When ZrNiB4 [Cmmm] is calculated with DFT-r2SCAN, the mean Bader effective charge Q_B of Zr is 1.86 e, the mean Bader effective charge Q_B of Ni is 0.23 e and the mean Bader effective charge Q_B of B is -0.52 e.